orthorhombic MnOsSi in Pnma, No. 62 by DFT-r2SCAN -> total magnetic moment per atom 0.0 Bohr magnetons per atom
hexagonal AgZnZr in P6_3/mmc, No. 194 by DFT-PBEsol -> total magnetic moment per atom 0.0 Bohr magnetons per atom
cubic NiO6Sr2Te in Fm-3m, No. 225 by r²SCAN+U -> total magnetic moment per atom 0.0 Bohr magnetons per atom
rhombohedral KO3Pd2 in R-3m, No. 166 by HSE06+D3 -> total magnetic moment per atom 0.0 Bohr magnetons per atom
rock-salt EuSe in Fm-3m by DFT-PBE -> total magnetic moment per atom 3.5 Bohr magnetons per atom; vs experiment: saturation moment per atom = 3.38 μB
Cs4CoH6 in Im-3m by r²SCAN+rVV10 -> total magnetic moment per atom 0.0 Bohr magnetons per atom
rhombohedral Br3RhTe6 in R-3c, No. 167 by r²SCAN+D4 -> total magnetic moment per atom 0.0 Bohr magnetons per atom
LaTi(BO3)2 in P-1 by DFT-r2SCAN -> total magnetic moment per atom 0.1 Bohr magnetons per atom
tetragonal Li5NbO5 in I-4, No. 82 by r²SCANh -> total magnetic moment per atom 0.0 Bohr magnetons per atom
tetragonal F6K2MnZn in P4/mmm, No. 123 by r²SCAN+U (remark: the magnetic order is undecided) -> total magnetic moment per atom 0.0 Bohr magnetons per atom
trigonal MgP2SrZn in P3m1, No. 156 by LAK -> total magnetic moment per atom 0.0 Bohr magnetons per atom
tetragonal BFe2Ir4Sc2 in P4/mmm, No. 123 by DFT-r2SCAN (remark: the magnetic order is undecided) -> total magnetic moment per atom 0.0 Bohr magnetons per atom
MnRhIr in Imm2 by DFT-r2SCAN -> total magnetic moment per atom 0.0 Bohr magnetons per atom
YCo2 in P63/mmc by DFT-PBE -> total magnetic moment per atom 0.7 Bohr magnetons per atom; vs experiment: YCo2 (amorphous): saturation moment per atom = 1.07 μB (per Co atom, extrapolated to 0 K)
hexagonal In3Lu3Ni2Pd in P-62m, No. 189 by DFT-r2SCAN -> total magnetic moment per atom 0.0 Bohr magnetons per atom
tetragonal ordered PaGe2.25Si0.75 in P4/mmm, No. 123 by DFT-r2SCAN -> total magnetic moment per atom 0.0 Bohr magnetons per atom